Computed values

ordered AlSb0.75P0.25 [P-43m, cubic] by PBEsol -> birefringence (extraordinary less ordinary index) 0.000